Simulation summary

When the reaction O-Hf(MeCp)2(OMe)* + H2S → O-Hf(MeCp)2(SH)* + MeOH (co-reactant's ligand exchange; following O-H* + Hf(MeCp)2Me(OMe) → O-Hf(MeCp)2(OMe)* + CH4; the grafted Hf is bonded to one O of the surface) on α-cristobalite SiO2(101) with single silanols (one OH per surface Si) at 4.9 per nm² (1.63 nm² slab cell) is calculated with transition-state theory on r2SCAN+rVV10 (remark: this method missed its lab check on barriers; a higher saddle may lie on the way), the log10 of the rate constant of crossing the barrier in s⁻¹ (from the adsorbed state, 300 °C) is 3.1 and the log10 of the rate constant of crossing the barrier in s⁻¹ (from the adsorbed state, 400 °C) is 4.5. We ran transition-state theory on HSE06-D3(BJ)//r2SCAN+rVV10 on the reaction H* + H* → H2(g) (recombinative desorption) at an adatom and the nearest rest atom (Ge-H and Ge-H) on otherwise clean Si(111)-2×2 with adatoms (1.54 nm² slab cell) (remark: r2SCAN+rVV10 missed its lab check on barriers; its electronic state is in doubt) and found that its log10 of the rate constant of crossing the barrier in s⁻¹ (400 °C) is 0.7, its log10 of the rate constant of crossing the barrier in s⁻¹ (600 °C) is 3.6, its log10 of the rate constant of crossing the barrier in s⁻¹ (800 °C) is 5.5 and its log10 of the rate constant of crossing the barrier in s⁻¹ (1000 °C) is 6.8. When the reaction Si2H6(g) → SiH3* + SiH3* (dissociative adsorption) at two bonded surface atoms (bare Si and bare Si) on H/Si(110) surface, H-covered everywhere but the reaction site (1.25 nm² slab cell) is calculated with transition-state theory on HSE06-D3(BJ)//r2SCAN+rVV10 with a CCSD(T) cluster correction (remark: r2SCAN+rVV10 missed its lab check on barriers), the log10 of the rate constant of crossing the barrier in s⁻¹ (from the adsorbed state, 800 °C) is 9.9 and the log10 of the rate constant of crossing the barrier in s⁻¹ (from the adsorbed state, 1000 °C) is 10.3. When the reaction N-H* + N-Hf(NEtMe)3* → (N)2Hf(NEtMe)2* + HNEtMe (later ligand exchange; following N-H* + Hf(NEtMe)4 → N-Hf(NEtMe)3* + HNEtMe; the grafted Hf is bonded to one NH and one NH2 of the surface) on β-Si3N4(0001) with mixed NH2 (6.0 per nm²) and NH (6.0 per nm²) termination (1.50 nm² slab cell) is calculated with transition-state theory on HSE06-D3(BJ)//r2SCAN+rVV10 (remark: r2SCAN+rVV10 missed its lab check on barriers), the log10 of the rate constant of crossing the barrier in s⁻¹ (100 °C) is 6.0, the log10 of the rate constant of crossing the barrier in s⁻¹ (200 °C) is 7.4, the log10 of the rate constant of crossing the barrier in s⁻¹ (300 °C) is 8.4 and the log10 of the rate constant of crossing the barrier in s⁻¹ (400 °C) is 9.0.